Crystal & Space group & Case & Theory & Nearest-neighbor Sb-In distance (charge state 0) [Å] & off-centre displacement of the Sb atom at charge 0 [Å] & Nearest-neighbor Sb-In distance (charge state -1) [Å] & off-centre displacement of the Sb atom at charge -1 [Å] \\
\hline
γ-indium monoselenide & R3m & Sb substituting for Se, substitutional site 3a, coordination number 3 with In ligands, mean bond length at the site 2.65 Å & HSE & 2.76 & 0.32 & 2.76 & 0.41 \\